DFT results

r2SCAN run on amorphous oxide with a metal composition of In:Ga:Zn = 5:1:6, Zn atom (bonded to 4 O; 3.04 Å from the defect) at interstitial H (charge +1; as a hydroxyl; nearest metals In at 2.5 Å, In at 2.7 Å, In at 2.7 Å, Zn at 2.8 Å and Zn at 3.0 Å) (remark: not checked against measurements; a learned potential made the glass; without the cell's charged background, about 0.2 eV higher per unit of positive charge; with the core hole its sign may differ) finished: Zn 1s binding energy shift in the initial-state approximation, relative to the Zn mean in the pristine film = 0.32 eV, initial-state contribution to the Zn 1s binding energy shift, referenced to the same atom with no defect present = 0.10 eV
PBEsol on rescaled r2SCAN geometries run on Pd (palladium) (Fm-3m, cubic), neutral point defect v(Pd) (remark: not checked against measurements; run without spin, though r2SCAN would give the crystal moments) finished: formation enthalpy = 1.44 eV; vs lab value: Pd (fcc, Fm-3m): vacancy formation energy = 1.85 eV
optB88-vdW//rev-vdW-DF2 run on Al(N(CH3)2)Cl2/IrAl(110) (Al/Ir-terminated) (remark: the same calculation in rev-vdW-DF2 missed its lab check on binding energies) finished: harmonic Gibbs free energy of adsorption at 10 Pa and 200 °C = -1.17 eV, harmonic Gibbs free energy of adsorption at 10 Pa and 300 °C = -0.88 eV, harmonic Gibbs free energy of adsorption at 10 Pa and 400 °C = -0.59 eV
rev-vdW-DF2 run on reaction Co(cyclo[CCHCHCHCH])(Cp)* → Co(Cp)* + cyclo[CCHCHCHCH]* on Co/Si-terminated CoSi(100) (remark: this method missed its lab check) finished: reaction barrier measured from the adsorbed reactant = 0.86 eV
r2SCAN on r2SCAN+rVV10 geometries run on clean C54 TiSi2(001) surface, surface Si atom (bonded to 4 Ti and 2 Si, and to Mg of the adsorbate; level with the adsorbate-free surface's top heavy atom; one of 2 alike) beside intact adsorbed MgCp2, adsorbate coverage of 0.64 per nm² (remark: the thin slab distorts; the surface is metastable, as it has a lower form; partly dissociated, with a bond stretched by over 18%) finished: ground-state Bader charge of Si = -0.78 e, final-state Bader charge of Si, including the core-hole charge = -1.18 e
transition-state theory on optB88-vdW//r2SCAN+rVV10 run on a-SiO2 (4.1 OH/nm²), reaction Hhfac → hfac* + H* (by O-H scission, opening one of the surface's Si-O bonds; Hhfac = hexafluoroacetylacetone (enol)), surface cell area 1.45 nm², p = 10 Pa (remark: r2SCAN+rVV10 missed its lab check on sticking probabilities; one patch of a glass that a learned potential made; the product can fall back, so it assumes a further step that takes 1 s; the slab has a lower form; with estimated vibrations) finished: log10 of the site-normalized net reaction rate in s⁻¹ at 150 °C, with competing channels neglected = -11.9, log10 of the site-normalized net reaction rate in s⁻¹ at 250 °C, with competing channels neglected = -12.8, log10 of the site-normalized net reaction rate in s⁻¹ at 350 °C, with competing channels neglected = -13.4, log10 of the site-normalized net reaction rate in s⁻¹ at 450 °C, with competing channels neglected = -13.8
r2SCAN ΔSCF run on amorphous InGaZnO4, In atom (neighbours O at 2.03, 2.16, 2.22 and 2.32 Å; H at 1.89 and 2.45 Å; nearest metal In at 3.13 Å; 1.89 Å from the defect) at an O vacancy holding two H (charge 0; as two H on metals; the missing O was bonded to 2 In and 1 Zn; nearest metals In at 2.0 Å, In at 2.4 Å, Zn at 3.2 Å, Ga at 3.3 Å and Ga at 3.6 Å) (remark: not checked against measurements; a learned potential made the glass) finished: In 3d XPS binding energy shift vs. the mean over In atoms in the defect-free film = 0.06 eV
HSE06 on r2SCAN geometries (VASP) run on GaAs (gallium monoarsenide) (F-43m, cubic), Sc replacing Ga at the coherent twin interface with (111) twin plane, rotation twin boundary, defect charge 0, with respect to the same defect in the bulk (remark: not checked against measurements) finished: site energy E_site in hexagonal (ABA) stacking at a distance of 1.2 Å from the central plane of the fault in the anion-face direction = -0.053 eV, E_seg (cubic stacking, 2.0 Å from the fault midplane toward the cation face) = -0.058 eV
ωB97M-V without VV10//ωB97X-D3(BJ) run on gaseous Mn(CO), name: carbonylmanganese finished: total dipole moment = 0.11 D
r2SCAN+rVV10//rev-vdW-DF2 run on surface reaction BH2F_ads → BH2_ads + F_ads on single-crystal Rh(111) (remark: the same calculation in rev-vdW-DF2 missed its lab check; the path may rise further; only an estimate, as no saddle converged; the slab's lower magnetic state isn't used; the top lies below the separated reactants or products) finished: reaction barrier measured from the adsorbed reactant = -0.01 eV, ETS relative to the gas-phase reactant = -0.14 eV
harmonic transition-state theory on rev-vdW-DF2 run on the reaction Ta(NH2)I4* + H* → Ta(NH2)I3* + HI* on N-terminated ε-TaN(10-11) (remark: this method missed its lab check on barriers; close to its periodic image, so may depend on the cell's size; the barrier may be far too high, as the path may not begin at the reactant's lowest pose; no saddle, and the path may rise further) finished: common logarithm of the rate constant of the forward reaction in s⁻¹ per site, at 200 °C and unit coverages = -21.5, common logarithm of the rate constant of the forward reaction in s⁻¹ per site, at 300 °C and unit coverages = -15.5, common logarithm of the rate constant of the forward reaction in s⁻¹ per site, at 400 °C and unit coverages = -11.2, log10 of the reverse rate constant in s⁻¹ at 300 °C, per site at unit coverages = -5.6
ωB97X-D3(BJ) run on gaseous SbO2Br⁻, doublet, anion of: bromodioxoantimony finished: centre-to-ligand Sb–O distance = 1.840 Å, r(Sb-Br) = 2.613 Å, Br-Sb-O bond angle = 105 degrees, angle O-Sb-O = 119 degrees
r2SCAN+rVV10 run on wz-GaN:Ca,Zr with 8.33% Ca and 8.33% Zr as percentages of all cation sites, (0001) film, in-plane biaxial strain 0%, a single quasi-random Ga40Ca4Zr4N48 configuration finished: crystal density = 5.712 g/cm3, effective polar-mode frequency perpendicular to the c-axis = 523 cm-1, effective polar phonon frequency along c = 471 cm-1
LDA run on layered hexagonal (held flat) GaN with Si on 6.25% of the cation sites and compensating vacancies on 2.08% of the cation sites, stress-free, one quasi-random Ga44Si3N48 cell (remark: not checked against measurements) finished: a-axis lattice constant = 3.257 Å, lattice parameter c = 4.666 Å
transition-state theory on optB88-vdW//r2SCAN+rVV10 run on bare molybdenum(110), HfCl4 adsorbed on a full inhibitor layer of butylphosphonic acid (bound by BuPO3H2 → PC4H10O3* + ½ H2; 5.9 per nm²), 1.54 nm² supercell (remark: not checked against measurements; with estimated vibrations) finished: log10 of the rate coefficient for molecular desorption in s⁻¹ at 150 °C = 12.1, log10 of the rate coefficient for molecular desorption in s⁻¹ at 250 °C = 13.0
ωB97M-V//ωB97X-D3(BJ) run on gas-phase unimolecular decomposition of the W(CO)3(PH3) cation to the W(CO)2(PH3) cation and neutral CO (remark: not checked against measurements; far from the other functionals; a ground state's spin is unsure) finished: energy of dissociation at 0 K = 1.89 eV